crystal; space group; functional; color coordinate L*; a* (CIELAB colour); CIELAB yellow-blue coordinate b*; CIE 1976 a,b chroma
RuTi₄S₈; C2/m; r2SCAN meta-GGA; 68; -4; 2; 5
Nb2CoPd; P4/mmm; r2SCAN meta-GGA; 82; 1; 5; 5
InCa₂Ge₂; P4/mbm; r2SCAN meta-GGA; 75; 0.00; -2; 2
GaZr₂ScC; P4/mmm; r2SCAN meta-GGA; 78; -2; -5; 5
SnCuRhSc; F-43m; r2SCAN meta-GGA; 71; 8; 1; 8
AlNiY₄; F-43m; r2SCAN meta-GGA; 79; -2; -1; 3
BiAu₃Mg₂; P4/mmm; r2SCAN meta-GGA; 86; 4; -3; 5
Au₆AgCa₂; P-3m1; r2SCAN meta-GGA; 84; 2; 13; 13